First-principles data

Task: estimate the r²SCAN+rVV10 result for C10H8MnN6O4S2 (P-1).
Answer: electron mass within layers 2.7 m_e, electron density of states mass 3.5 m_e, effective density of conduction states at 300 K 1.7e+20 per cm³, distance to the next conduction band of its spin 0.12 eV, hole mass 20 m_e and hole mass within layers 17 m_e

Q: What does r²SCAN+rVV10 give for Zn4P6S18 (C2/m)?
A: The electron mass within layers is 1.7 m_e, the electron density of states mass is 3.4 m_e, the effective density of conduction states at 300 K is 1.6e+20 per cm³, the distance to the next conduction band is 0.23 eV, the hole mass is 1.6 m_e and the hole mass within layers is 1.2 m_e.

Q: What does r²SCAN+rVV10 give for SnPO3F (P21/c)?
A: The electron mass within layers is 0.63 m_e, the electron density of states mass is 0.67 m_e, the effective density of conduction states at 300 K is 1.4e+19 per cm³, the distance to the next conduction band is 0.45 eV, the hole mass is 1.5 m_e and the hole mass within layers is 1.8 m_e.

Q: What does r²SCAN+rVV10 give for ordered SbTe0.5S2.5 (Cmcm)?
A: The electron mass within layers is 0.093 m_e, the electron density of states mass is 0.74 m_e, the effective density of conduction states at 300 K is 1.6e+19 per cm³, the distance to the next conduction band is 0.15 eV, the hole mass is 0.43 m_e and the hole mass within layers is 0.32 m_e.

Q: What does r²SCAN+rVV10 give for AsTeS2 (P1)?
A: The electron mass within layers is 1.7 m_e, the electron density of states mass is 0.75 m_e, the effective density of conduction states at 300 K is 1.6e+19 per cm³, the distance to the next conduction band is 0.40 eV, the hole mass is 0.66 m_e and the hole mass within layers is 2.0 m_e.

Task: estimate the r²SCAN+rVV10 result for Bi3Te2Cl10 (P-1).
Answer: electron mass within layers 20 m_e, electron density of states mass 8.3 m_e, effective density of conduction states at 300 K 6e+20 per cm³, distance to the next conduction band 0.90 eV, hole mass 7.4 m_e and hole mass within layers 5.9 m_e

Task: estimate the r²SCAN+rVV10 result for Ga2(SO4)(TeO3)(OH)2 (P21/m).
Answer: electron mass within layers 2.4 m_e, electron density of states mass 6.8 m_e, effective density of conduction states at 300 K 4.4e+20 per cm³, distance to the next conduction band 0.00 eV, hole mass 9.1 m_e and hole mass within layers 8.9 m_e

Task: estimate the r²SCAN+rVV10 result for SnO (Cmce).
Answer: electron mass within layers 0.27 m_e, electron density of states mass 0.91 m_e, effective density of conduction states at 300 K 2.2e+19 per cm³, distance to the next conduction band 0.78 eV, hole mass 0.80 m_e and hole mass within layers 2.7 m_e

Task: estimate the r²SCAN+rVV10 result for C20H24Cd2Cl4N2O4 (P-1).
Answer: electron mass within layers 16 m_e, electron density of states mass 8.5 m_e, effective density of conduction states at 300 K 6.2e+20 per cm³, distance to the next conduction band 1.16 eV, hole mass 6.1 m_e and hole mass within layers 17 m_e

Task: estimate the r²SCAN+rVV10 result for Er4O3Br4 (Pmm2).
Answer: electron mass within layers 0.79 m_e, electron density of states mass 0.79 m_e, effective density of conduction states at 300 K 1.8e+19 per cm³, distance to the next conduction band 0.63 eV, hole mass 4.3 m_e and hole mass within layers 3.2 m_e

Task: estimate the r²SCAN+rVV10 result for AuScTe2 (P21/c).
Answer: electron mass within layers 0.71 m_e, electron density of states mass 1.8 m_e, effective density of conduction states at 300 K 5.9e+19 per cm³, distance to the next conduction band 0.16 eV, hole mass 0.63 m_e and hole mass within layers 0.50 m_e

Task: estimate the r²SCAN+rVV10 result for ZrHg3Se2Cl6 (P21/c).
Answer: electron mass within layers 1.0 m_e, electron density of states mass 1.9 m_e, effective density of conduction states at 300 K 6.6e+19 per cm³, distance to the next conduction band 0.00 eV, hole mass 2.7 m_e and hole mass within layers 5.7 m_e

Q: What does r2SCAN give for InGeTaS5 (P-1)?
A: The electron mass within layers is 0.37 m_e, the electron density of states mass is 0.76 m_e, the effective density of conduction states at 300 K is 1.7e+19 per cm³, the distance to the next conduction band is 0.83 eV, the hole mass is 1.3 m_e and the hole mass within layers is 1.3 m_e.

Task: estimate the r²SCAN+rVV10 result for AuAgBr2 (C2/m).
Answer: electron mass within layers 0.46 m_e, electron density of states mass 1.1 m_e, effective density of conduction states at 300 K 2.7e+19 per cm³, distance to the next conduction band 1.32 eV, hole mass 0.85 m_e and hole mass within layers 0.77 m_e

Task: estimate the r²SCAN+rVV10 result for livingstonite HgSb4S8.
Answer: electron mass within layers 0.35 m_e, electron density of states mass 0.74 m_e, effective density of conduction states at 300 K 1.6e+19 per cm³, distance to the next conduction band 0.00 eV, hole mass 0.54 m_e and hole mass within layers 0.38 m_e

Task: estimate the r²SCAN+rVV10 result for ScPuCl6 (C2/m).
Answer: electron mass within layers 6.2 m_e, electron density of states mass 10 m_e, effective density of conduction states at 300 K 8.1e+20 per cm³, distance to the next conduction band of its spin 0.00 eV, distance to the conduction bottom of the other spin 0.99 eV and hole density of states mass 20 m_e

Task: estimate the r²SCAN+rVV10 result for Rb(O2)4F6 (P-1).
Answer: electron mass within layers 3.8 m_e, electron density of states mass 6.2 m_e, effective density of conduction states at 300 K 3.8e+20 per cm³, distance to the next conduction band of its spin 0.01 eV, hole density of states mass 27 m_e and effective density of valence states at 300 K 3.6e+21 per cm³

Task: estimate the r²SCAN+rVV10 result for TlGaOS (Pca21).
Answer: electron mass within layers 0.37 m_e, electron density of states mass 1.4 m_e, effective density of conduction states at 300 K 4.1e+19 per cm³, distance to the next conduction band 0.67 eV, hole mass 0.89 m_e and hole mass within layers 0.60 m_e

Q: What does r²SCAN+rVV10 give for C2H10Cl4CuN2 (P21/c)?
A: The electron mass within layers is 2.0 m_e, the electron density of states mass is 9.3 m_e, the effective density of conduction states at 300 K is 7.1e+20 per cm³, the distance to the next conduction band of its spin is 0.00 eV, the hole mass is 1.6 m_e and the hole mass within layers is 1.1 m_e.

Q: What does r²SCAN+rVV10 give for HfSnTe4 (Cmc21)?
A: The electron mass within layers is 0.40 m_e, the electron density of states mass is 0.83 m_e, the effective density of conduction states at 300 K is 1.9e+19 per cm³, the distance to the next conduction band is 0.00 eV, the hole mass is 0.41 m_e and the hole mass within layers is 0.35 m_e.

Task: estimate the r²SCAN+rVV10 result for ZnO2Cl2 (P-1).
Answer: electron mass within layers 9.5 m_e, electron density of states mass 14 m_e, effective density of conduction states at 300 K 1.3e+21 per cm³, distance to the next conduction band of its spin 0.02 eV, hole mass 25 m_e and hole mass within layers 19 m_e

Q: What does r²SCAN+U+rVV10 give for Mn5ZnCl12 (C2/m)?
A: The electron mass within layers is 1.1 m_e, the electron density of states mass is 2.5 m_e, the effective density of conduction states at 300 K is 9.9e+19 per cm³, the distance to the next conduction band of its spin is 0.33 eV, the distance to the conduction bottom of the other spin is 0.07 eV and the hole mass is 2.8 m_e.

Q: What does r²SCAN+rVV10 give for alpha-Tl2TeO3?
A: The electron mass within layers is 0.76 m_e, the electron density of states mass is 0.68 m_e, the effective density of conduction states at 300 K is 1.4e+19 per cm³, the distance to the next conduction band is 0.07 eV, the hole mass is 1.5 m_e and the hole mass within layers is 1.5 m_e.

Task: estimate the r²SCAN+rVV10 result for NbTlOBr4 (C2).
Answer: electron mass within layers 0.70 m_e, electron density of states mass 2.9 m_e, effective density of conduction states at 300 K 1.3e+20 per cm³, distance to the next conduction band 2.04 eV, hole mass 0.69 m_e and hole mass within layers 0.55 m_e